| formula | space group | case | method | remark | result |
|---|---|---|---|---|---|
| CdCuTiSe4 | I-4 | - | MACE-MPA-0 (machine-learned potential) | doubtful: it relaxed to a cell whose proportions differ from the given one's by over 8%; without LO-TO splitting | highest phonon wavenumber at q = 0 (without LO–TO splitting) 280 cm-1 |
| La3Mg4Lu | P4/mmm | - | SevenNet-l3i5 (machine-learned potential) | - | wavenumber of the lowest-lying optical phonon at the Brillouin zone centre (negative if imaginary) 39.65 cm-1 |
| monoclinic TaAlSi | P2<sub>1</sub>/m | biaxially strained by +1.5% in the (010) plane | BEEF-vdW | - | electronic density of states near the Fermi level (within about 0.4 eV) 0.379 states/eV per atom |
| tetragonal Co<sub>3</sub>CuNi<sub>4</sub> | P4/mmm | - | DFT (PBEsol) | - | formation energy from the elements 0.01 eV atom⁻¹ |
| As4Te3 | R-3m | - | DFT-LDA | - | cell volume per atom 25.2 A^3/atom |
| triclinic C<sub>16</sub>H<sub>10</sub>HgN<sub>4</sub>O<sub>2</sub> | P-1 | under 4 GPa | HSE06+D3(BJ) | - | effective mass of electrons 0.60 m_0 |
| trigonal In<sub>2</sub>Al<sub>4</sub>P<sub>5</sub>Sb | P3m1 | biaxially strained by +0.5% in the (10-10) plane | r2SCAN meta-GGA | - | calculated minimum direct band gap 0.925 eV |
| rhombohedral Nb<sub>2</sub>Mo<sub>3</sub> | R-3m | - | HSE03 | - | calculated band gap 0.00 eV |